Calculated properties

Q: What does DFT (PBEsol) give for zinc at the iron position in Heusler MnFe2Al (1 in 16) (remark: not the ground state)?
A: The energy of substitution is 0.98 eV.

Task: estimate the DFT-LDA result for a 2D sheet of alpha-germanium selenide [Pnma, no. 62] (2 layers).
Answer: cleavage energy E_cl 0.47 J m⁻²

Q: What does DFT (PBEsol) give for Ag2NiSn [P4/nmm, no. 129]?
A: The E_f is -0.06 eV atom⁻¹.

Q: What does DFT (PBE) give for the (110) surface of zinc-blende InSb [F-43m] (13.8 Å film)?
A: The EA is 3.95 eV.
As measured, it has an electron affinity of 4.59 eV (single crystal, (110) face, photoelectric threshold minus gap).

Task: estimate the DFT (PBE) result for the (100) surface of LaSi2NbO8 [I-4m2] (3.4 Å film).
Answer: theoretical lowest direct bandgap 1.396 eV

Task: estimate the DFT (r2SCAN) result for magnesium at the nickel position in KNi2Se2 [I4/mmm, no. 139] (1 in 10).
Answer: length of lattice vector a 3.939 Å, lattice constant c 13.24 Å, average distance from the impurity site to the 4 nearest atoms 2.534 Å and atomic volume change ΔΩ/Ω_0 3.039 %

Q: What does DFT (PBE) give for the (110) surface of zinc-blende GaSb [F-43m] (4.4 Å film)?
A: The ionisation energy is 4.85 eV.
As measured, it has an ionisation energy of 4.76 eV (single crystal, (110) face, photoelectric threshold).

Q: What does DFT-LDA give for hafnium at the niobium position in Ti3NbN4 [R-3m, no. 166] (1 in 4)?
A: The length of lattice vector a is 2.986 Å, the lattice constant c is 29.44 Å, the average distance from the impurity site to the 6 nearest atoms is 2.174 Å and the atomic volume change ΔΩ/Ω_0 is 0.573 %.

Q: What does PET-MAD-S 1.6+D3(BJ) (machine-learned potential) give for a neutral interstitial fluorine atom in Ga7As3Sb4 [P1, no. 1] (28-atom cell, from the pure elements)?
A: The E_form is -2.36 eV.

Task: estimate the DFT (PBEsol) result for AgTaS3 (001) [Pnma, no. 62] (12.3 Å film).
Answer: theoretical band-gap energy 0.39 eV

Q: What does DFT-LDA give for Cd2As3P [C2, no. 5]?
A: The K_0 is 51 GPa.

Q: What does DFT (PBEsol) give for Ti2CrN3 (001) [Immm, no. 71] (13.2 Å film)?
A: The density of states N(E) averaged over approximately E_F ± 0.2 eV is 0.392 states/eV per atom, the spin polarisation in the vicinity of the Fermi level is -4.56 % and the maximum atom-resolved spin moment is 2.119 μB.